PtCuPS2 in Cmc21, #36 / PBEsol / heat of formation: -0.52 eV/atom
YHfTaO6 in P-31c, #163 / rSCAN / heat of formation: -3.65 eV/atom
Ba2NiZn3Si2 in P3m1 / PBEsol / heat of formation: -0.27 eV/atom
TaNb2Ni2Al7 in Cm, #8 / BEEF-vdW / heat of formation: -0.29 eV/atom
BeLi2SiTe4 in I-42m, #121 / HSE06 (remark: doubtful: it includes the strain energy of another functional's geometry) / heat of formation: -0.56 eV/atom
Ca2Cu3AlSn4 in P-4m2, #115 / TM (remark: doubtful: it includes the strain energy of another functional's geometry) / heat of formation: -0.34 eV/atom
SnWS2Se2 in P-3m1, #164 / RPA@r2SCAN (remark: doubtful: it includes the strain energy of another functional's geometry) / heat of formation: -0.42 eV/atom
Ni8CuAu3 in P-6m2, #187 / LAK (remark: doubtful: it includes the strain energy of another functional's geometry) / heat of formation: 0.26 eV/atom
RuCo2CuAl4 in R-3m, #166 / PBEsol / heat of formation: -0.51 eV/atom
NbNi2Si in Fm-3m, #225 / LDA / heat of formation: -0.42 eV/atom
LaZn3Al in I4mm / r2SCAN+D3(BJ) (remark: doubtful: it includes the strain energy of another functional's geometry) / heat of formation: -0.41 eV/atom
Ti2ZrCo3 in P4/mmm, #123 / PBEsol / heat of formation: -0.40 eV/atom
dinickel germanide (Ni2Ge) in P-62m, #189 / PET-OMat-S (machine-learned potential) / heat of formation: -0.30 eV/atom [observed: Ni2Ge (Pnma): formation enthalpy = -26.3 kcal/mol, or -0.38 eV/atom (298 K)]
Zn2LaAuTe4 in P2/m / AM05 (remark: doubtful: it includes the strain energy of another functional's geometry) / heat of formation: -0.37 eV/atom
Ca2Al2Se3Te2 in P-3m1, #164 / PBEsol+D3(BJ) (remark: doubtful: it includes the strain energy of another functional's geometry) / heat of formation: -1.14 eV/atom
CuMn2InS4 in I-42m, #121 / MS-PBEl (remark: doubtful: it includes the strain energy of another functional's geometry) / heat of formation: -0.63 eV/atom
NiRhAl2 in Fm-3m, #225 / r²SCAN / heat of formation: -0.87 eV/atom
Ir2PtNi in I-4m2, #119 / r²SCAN / heat of formation: 0.01 eV/atom
Cd3AsCl3 in Pm, #6 / PBEsol / heat of formation: -0.71 eV/atom
CsLuCdTe3 in Cmcm / optB88-vdW / heat of formation: -1.11 eV/atom
NbMo2Se4Te2 in P-6m2, #187 / HSE06+D3(BJ) (remark: doubtful: it includes the strain energy of another functional's geometry) / heat of formation: -0.60 eV/atom
trichromium dicarbide (Cr3C2) in Cmcm, #63 / SevenNet-l3i5 (machine-learned potential) / heat of formation: -0.19 eV/atom [observed: Cr3C2 (orthorhombic, Pnma): formation enthalpy = -87.8 kJ/mol (298 K)]
GaAl2Te3 in C2/m, #12 / r²SCAN (remark: doubtful: it includes the strain energy of another functional's geometry) / heat of formation: -0.48 eV/atom
TaWN2 in P-3m1 / PBEsol / heat of formation: -0.77 eV/atom